Calculated properties

| Formula | Space group | System | Theory | Remark | Result |
|---|---|---|---|---|---|
| NbSe2 | - | nanosheet, +2.4% biaxial strain in its plane | MACE-MPA-0 (machine-learned potential) | - | strain-induced change in total energy 11.83 meV atom⁻¹; mean normal membrane stress (tension positive) 2.260 N/m |
| YLuSi2O7 | C2, #5 | -0.75% biaxial strain in the (001) plane | MACE-MPA-0+D3(BJ) (machine-learned potential) | - | strain-induced change in total energy 0.959 meV atom⁻¹; average in-plane stress (σ_xx + σ_yy)/2 (tensile > 0) -1.605 GPa |
| SnGeO4 | Pmn21, #31 | +2.25% shear strain between [001] and [100] | DFT (PBE) | - | strain-induced change in total energy 1.617 meV atom⁻¹; shearing stress (τ) 2.056 GPa |
| cadmoselite (CdSe) | - | +1.6% biaxial strain in the (0001) plane, other dimensions held | PW91 | - | strain-induced change in total energy 5.064 meV atom⁻¹; average in-plane stress (σ_xx + σ_yy)/2 (tensile > 0) 1.678 GPa |
| MnNi3O4 | P2/m, #10 | -1% biaxial strain in the (001) plane | rigid-ion Morse (force field) | - | strain-induced change in total energy 2.145 meV atom⁻¹; average in-plane stress (σ_xx + σ_yy)/2 (tensile > 0) -3.683 GPa |
| ScGeSbTe4 | I-4m2, #119 | +0.75% biaxial strain in the (001) plane | DFT (PBE) | doubtful | strain-induced change in total energy 1.341 meV atom⁻¹ |
| GaAl | R-3m, #166 | -2% biaxial strain in the (0001) plane | DFT (PBEsol) | doubtful: the k-mesh, or the interpolation on it, may be too coarse | strain-induced change in total energy -0.768 meV atom⁻¹; average in-plane stress (σ_xx + σ_yy)/2 (tensile > 0) 0.806 GPa |
| WMoN2 | Pmm2, #25 | -3% biaxial strain in the (100) plane | DFT (PBE) | - | strain-induced change in total energy 44.66 meV atom⁻¹; average in-plane stress (σ_xx + σ_yy)/2 (tensile > 0) -24.15 GPa |
| Hg4SeTe3 | R3m, #160 | -3% biaxial strain in the (0001) plane | MACE-MPA-0 (machine-learned potential) | - | strain-induced change in total energy 14.92 meV atom⁻¹; average in-plane stress (σ_xx + σ_yy)/2 (tensile > 0) -2.293 GPa |
| hexagonal H2CdO2 | - | -1.5% uniaxial strain along [0001], other dimensions held | PBE+D3(BJ) | - | strain-induced change in total energy 0.652 meV atom⁻¹; uniaxial stress σ (positive in tension) -0.889 GPa |
| MnNi3 | P4/mmm, #123 | +1.6% uniaxial strain along [001], other dimensions held | MEAM (force field) | - | strain-induced change in total energy 2.044 meV atom⁻¹; uniaxial stress σ (positive in tension) 3.577 GPa |
| Cd3ZnS2Se2 | R3m | -1.5% biaxial strain in the (11-20) plane | Stillinger-Weber (force field) | - | strain-induced change in total energy 4.677 meV atom⁻¹; average in-plane stress (σ_xx + σ_yy)/2 (tensile > 0) -2.052 GPa |
| HfO2 | Pca21 | +2% biaxial strain in the (001) plane, other dimensions held | DFT (PBE) | doubtful | strain-induced change in total energy 11.68 meV atom⁻¹ |
| Ag2ZnPbS4 | I-42m, #121 | -1.2% biaxial strain in the (100) plane | DFT (PBE) | - | strain-induced change in total energy 1.041 meV atom⁻¹; average in-plane stress (σ_xx + σ_yy)/2 (tensile > 0) -0.552 GPa |
| AuTe2I | Pmma | -1.2% biaxial strain in the (001) plane | DFT (PBE) | - | strain-induced change in total energy 1.696 meV atom⁻¹; average in-plane stress (σ_xx + σ_yy)/2 (tensile > 0) -0.693 GPa |
| MoReS2Se2 | - | nanosheet, +4.5% uniaxial strain in its plane, at right angles to a shortest lattice vector | PET-MAD-S 1.6 (machine-learned potential) | - | strain-induced change in total energy 11.43 meV atom⁻¹; uniaxial stress as force per unit width (positive for tension) 2.939 N/m |
| MgZrOs2C4 | P4mm | +2% biaxial strain in the (110) plane | CHGNet 0.3.0 (machine-learned potential) | - | strain-induced change in total energy 8.327 meV atom⁻¹; average in-plane stress (σ_xx + σ_yy)/2 (tensile > 0) 5.779 GPa |
| SnGe7 | P3m1, #156 | -1.5% biaxial strain in the (0001) plane | DFT (PBEsol) | doubtful | strain-induced change in total energy 5.567 meV atom⁻¹ |
| delafossite YCuO2 | R-3m, #166 | +1% uniaxial strain along [0001] | DFT (PBEsol) | - | strain-induced change in total energy 1.012 meV atom⁻¹; uniaxial stress σ (positive in tension) 2.197 GPa |
| HfTiO4 | I-4m2 | +1% biaxial strain in the (001) plane | PBE+U | - | strain-induced change in total energy 2.160 meV atom⁻¹; average in-plane stress (σ_xx + σ_yy)/2 (tensile > 0) 2.699 GPa |
| MnFe2Pt2Ni7 | Pmmm | +1% uniaxial strain along [001] | PET-OMat-S (machine-learned potential) | - | strain-induced change in total energy 0.566 meV atom⁻¹; uniaxial stress σ (positive in tension) 1.528 GPa |
| anatase TiO2 | I41/amd | +4.5% shear strain between [110] and [001] | GFN1-xTB (tight binding) | - | strain-induced change in total energy 2.623 meV atom⁻¹; shearing stress (τ) 1.966 GPa |
| Ni2PtPd | C2/m, #12 | -1% biaxial strain in the (001) plane | SevenNet-0 (machine-learned potential) | - | strain-induced change in total energy 1.864 meV atom⁻¹; average in-plane stress (σ_xx + σ_yy)/2 (tensile > 0) -2.262 GPa |
| CdHgZnTe3 | Imm2, #44 | -3% biaxial strain in the (001) plane | Stillinger-Weber (force field) | - | strain-induced change in total energy 11.76 meV atom⁻¹; average in-plane stress (σ_xx + σ_yy)/2 (tensile > 0) -1.938 GPa |